W (Im-3m), Al on W's site at the 1/2⟨111⟩ screw dislocation, Burgers vector 1/2⟨111⟩, line along ⟨111⟩, one defect per 8.2 Å of line
functional: DFT-PBEsol
Al nearest-neighbour distance at the dislocation core: 2.66 Å
Löwdin atomic charge of Al at the dislocation core: -0.59 e
distance from the dislocation core center to the most stable site: 1.5 Å
excess Voronoi volume of its most stable site in the clean dislocation core: 3.4 %

amorphous oxide with a metal composition of In:Ga:Zn = 2:3:1, In atom (bonded to 5 O; 3.34 Å from the defect) at an O vacancy holding one H (charge +1; as H on metal; the missing O was bonded to 2 In and 1 Ga; nearest metals Ga at 1.7 Å, In at 2.1 Å, In at 3.3 Å, In at 3.5 Å and Ga at 3.6 Å)
functional: DFT-r2SCAN
remark: not checked against measurements; a learned potential made the glass; without the cell's charged background, about 0.2 eV higher per unit of positive charge; with the core hole its sign may differ
In 1s binding energy shift in the initial-state approximation, relative to the In mean in the pristine film: 0.23 eV
initial-state indium 1s core-electron binding energy minus that of the same atom without the defect: 0.07 eV